Computed values

transition-state theory on ωB97M-V//r²SCAN+rVV10 run on methylated a-SiO2 representing SiOCH, with surface densities of 2.8 nm⁻² for Si-CH3 and 1.4 nm⁻² for OH, reaction OH* + Si(OH)(OtBu)3 → C12H27O4Si* + H2O (Si(OH)(OtBu)3 = tris(tert-butoxy)(hydroxy)silane), 1.45 nm² supercell, gas pressure 10 Pa (remark: r2SCAN+rVV10 missed its lab check on sticking probabilities; one patch of a glass that a learned potential made; the slab may have a lower form; with estimated vibrations) finished: log10 of the rate constant of the reaction from the adsorbed state in s⁻¹ (250 °C) = -2.0
LAK on r²SCAN geometries run on amorphous InGaZnO4, O atom (bonded to 1 Ga and 3 Zn; 2.73 Å from the defect) at an O vacancy holding one H (charge -1; as H on metal; the missing O was bonded to 2 In and 2 Zn; nearest metals In at 2.0 Å, Zn at 2.0 Å, In at 2.5 Å, Zn at 2.8 Å and Ga at 3.6 Å) (remark: such values missed their lab check; a learned potential made the glass; it may ionize in a larger cell; metals trap two of the electrons, and in HSE06 such forms are almost never as stable as charge +1) finished: quadrupole coupling C_Q of ¹⁷O = 3.42 MHz